Within r²SCAN, 6H-BaOsO3 (P6_3/mmc, no. 194) (remark: the magnetic order is undecided) is found to have a max. atomic moment of 0.93 Bohr magnetons, a magnetization of 0.21 T, a magnitude of the spin polarization at the Fermi level of 23 % and an energetic preference for ferromagnetism over the lowest-lying alternative ordering of 4 meV per magnetic atom.
Within r²SCAN+U, monoclinic BaTi2O4 (P2_1/m, no. 11) is found to have a max. atomic moment of 0.65 Bohr magnetons.